Within r2SCAN, Gd4Ni13C4 (Cmmm) is found to have a magnetic polarization J of 1.18 T and a spin polarization at EF of 11 %.
Within r2SCAN, Co4Fe3Ge (P4/mmm) is found to have a magnetic polarization J of 1.99 T and a spin polarization at EF of 28 %.
CoCr3P6O24 (P1) was studied in r²SCAN+U, where its magnetic polarization J equals 0.20 T and its spin polarization at EF equals 100 %.
Within r²SCAN+rVV10, EuSHI (P6_3mc) is found to have a magnetic polarization J of 0.73 T.
Al2Co3Fe (P4/mmm) was studied in r2SCAN, where its magnetic polarization J equals 0.89 T and its spin polarization at EF equals 40 %.
AuMnSe4 (P2/m) was studied in r2SCAN, where its magnetic polarization J equals 0.33 T and its spin polarization at EF equals 93 %.
Within r2SCAN, Mn8LaP5 (Pmmn) is found to have a magnetic polarization J of 0.13 T and a spin polarization at EF of -9 %.
CrBiSe3 (P2_1/m) was studied in r²SCAN+rVV10, where its magnetic polarization J equals 0.28 T.
CuFeZr2 (Fm-3m) was studied in r2SCAN, where its magnetic polarization J equals 0.051 T and its spin polarization at EF equals -2 %.
Within r²SCAN+rVV10, UBaI6 (Cc) is found to have a magnetic polarization J of 0.062 T.
Ir5AuS8 (F-43m) was studied in r2SCAN, where its magnetic polarization J equals 0.094 T and its spin polarization at EF equals 96 %.
Ti3SeBr7 (P3) was studied in r²SCAN+U+rVV10, where its magnetic polarization J equals 0.12 T.
CrO5As (P2_1/c) was studied in r²SCAN+U+rVV10, where its magnetic polarization J equals 0.15 T.
Within r²SCAN+U, NpPb2RbBr8 (P2/m) is found to have a magnetic polarization J of 0.10 T.
Within r2SCAN, Y3AlGe2 (Pnma) is found to have a magnetic polarization J of 0.041 T and a spin polarization at EF of 19 %.
Within r2SCAN, PdLiNa2F6 (P2_1/c) is found to have a magnetic polarization J of 0.10 T.
Within r²SCAN+rVV10, ClO2RhF5 (P2_1/c) is found to have a magnetic polarization J of 0.10 T.
Ir3V2Nb (P4/mmm) was studied in r2SCAN, where its magnetic polarization J equals 0.23 T and its spin polarization at EF equals 9 %.
Co3RhPd (Cmcm) was studied in r2SCAN, where its magnetic polarization J equals 1.31 T and its spin polarization at EF equals -61 %.
Within r2SCAN, CoLaPN (P4/nmm) is found to have a magnetic polarization J of 0.11 T and a spin polarization at EF of 21 %.
Within r2SCAN, Au6AgCr (P4/mmm) is found to have a magnetic polarization J of 0.38 T and a spin polarization at EF of -19 %.
Within r2SCAN, Pd5Co (R32) is found to have a magnetic polarization J of 0.51 T and a spin polarization at EF of -75 %.
Within r²SCAN+rVV10, IrRh2Ba8 (C2/m) is found to have a magnetic polarization J of 0.006 T and a spin polarization at EF of -7 %.
Within r²SCAN+rVV10, AgSBr3 (P-1) is found to have a magnetic polarization J of 0.027 T and a spin polarization at EF of 0.0 %.
ScY12C7 (R-3) was studied in r2SCAN, where its magnetic polarization J equals 0.038 T and its spin polarization at EF equals -37 %.
IrEuBa2O6 (C2/m) was studied in r2SCAN, where its magnetic polarization J equals 0.31 T and its spin polarization at EF equals 100 %.
Within r2SCAN, In2Ni9Fe (P4/mmm) is found to have a magnetic polarization J of 0.59 T and a spin polarization at EF of -54 %.
Within r²SCAN+U, FeCaBa2O6 (Fm-3m) is found to have a magnetic polarization J of 0.33 T and a spin polarization at EF of -100 %.
In2ZnY2 (Amm2) was studied in r2SCAN, where its magnetic polarization J equals 0.051 T and its spin polarization at EF equals 17 %.
TlGdP2O8 (I-4m2) was studied in r2SCAN, where its magnetic polarization J equals 0.56 T.
MnSr2SbO6 (I4/m) was studied in r²SCAN+U, where its magnetic polarization J equals 0.37 T.
Within r²SCAN+U, Ag3UBr2Cl6 (C2/m) is found to have a magnetic polarization J of 0.034 T.